Calculated properties

According to transition-state theory on ωB97M-V//r2SCAN+rVV10, Mo(CO)6 adsorbed on a full inhibitor layer of butylphosphonic acid (bound by BuPO3H2 + OH* → PC4H10O3* + H2O; 3.4 per nm²), less one molecule per cell, on a-SiO2 (4.1 OH/nm²) (lateral cell area: 1.45 nm²) (remark: not checked against measurements; one patch of a glass that a learned potential made; the slab has a lower form; with estimated vibrations) has a Arrhenius activation energy of molecular desorption (250 °C) of 0.88 eV, a log10 of the rate constant of molecular desorption in s⁻¹ (150 °C) of 5.9, a log10 of the rate constant of molecular desorption in s⁻¹ (250 °C) of 7.9 and a log10 of the rate constant of molecular desorption in s⁻¹ (350 °C) of 9.3.
According to RPBE//r2SCAN+rVV10, the removal of one surface atom as CuO(g) on O adsorbed on clean Cu(111), coverage 13.7 nm⁻² (lateral cell area of 0.66 nm²) (remark: not checked against measurements; a rebuilt layer, which a real surface needn't reach; an upper bound; r2SCAN+rVV10's magnetism here may be an artefact) has a removal energy (at the easiest site found, with any ligands taken from the surface) of 3.80 eV.
At the HSE06 on r2SCAN geometries level, an In atom (bonded to 5 O and 1 H; to 6 O without the defect; 1.93 Å from the defect) at an O vacancy holding one H (charge +1; as H on metal; the missing O was bonded to 2 In and 2 Zn; nearest metals In at 2.1 Å, Zn at 2.2 Å, In at 2.5 Å, Zn at 2.7 Å and Zn at 2.7 Å) in In-Zn-O in the amorphous phase (In:Zn at. ratio 1:3) (remark: such values missed their lab check, which had only other elements; a learned potential made the glass) shows a quadrupole coupling C_Q of ¹¹⁵In of 146 MHz.
At the r2SCAN+rVV10 level, H adsorbed on clean Ni(111), coverage 6.4 nm⁻² (lateral cell area of 0.62 nm²) (remark: this method missed its lab check on level shifts) shows a work function of 5.07 eV and a change in work function from the unmodified surface of 0.12 eV.
According to r2SCAN + Boltzmann transport with a constant mean free path, bcc tungsten (r2SCAN-relaxed structure) (remark: this method missed its lab check; the mean Hall coefficient's sign depends on the scattering that is assumed; the bands' parts of the mean Hall coefficient nearly cancel, so unequal scattering could change even its sign) has an ordinary weak-field Hall coefficient at 295 K (negative if electron-like) of -0.597 ×10⁻¹⁰ m³/C.
At the r2SCAN meta-GGA level, wurtzite AlN with Lu on 16.7% of the cation sites ((0001) film at 0% biaxial strain, one quasi-random Al40Lu8N48 cell) (remark: the same calculation in r2SCAN+rVV10 missed its lab check) shows an optical permittivity perpendicular to c of 4.61 and an optical permittivity along c of 4.79.
At the r2SCAN (VASP) level, boron replacing indium at the intrinsic stacking fault on the (111) plane in indium arsenide (InAs) (F-43m) (defect charge of 0) shows a relaxation volume (far from the fault) of -39.1 Å³.
When RhAl (Pm-3m) is measured, a = 2.981 Å (B2). According to DFT (PBEsol), rhodium aluminide (RhAl) (Pm-3m) has a lattice constant a of 2.973 Å.
According to r2SCAN meta-GGA, iodine incorporated on the arsenic sublattice in ZB gallium arsenide (defect charge of +2) has a displacement of I from the lattice site of 0.01 Å.
At the RPBE + dilute-defect thermodynamics level, a cobalt vacancy in cobalt monosilicide (CoSi) (P2_13) (remark: the same calculation in r2SCAN missed its lab check on diffusion in compounds) shows an effective (Arrhenius) formation energy at 300 °C (stoichiometric crystal) of 1.14 eV, an effective (Arrhenius) formation energy at 300 °C (0.2 at.% excess Co) of 1.71 eV and an effective (Arrhenius) formation energy at 300 °C (0.2 at.% excess Si) of 0.00 eV.
At the DD-r2SCAN level, interstitial O in InGaZnO4 (P2/m) (with its cations ordered, net spin 1 μB at charge +1 and 0 μB at charge 0) (remark: such barriers missed their lab check, and real ones can be far lower) shows a classical capture barrier from the configuration-coordinate curves (electron capture at charge +1) of 0.22 eV.
At the HISS level, an O vacancy in amorphous In-Ga oxide (In:Ga = 1:1) (180-atom sample no. 4) (remark: a learned potential made the glass; not checked against measurements; corrected for the glass's own relaxation) shows a transition level below conduction band (+2/0, between each charge's most stable site) of 0.27 eV.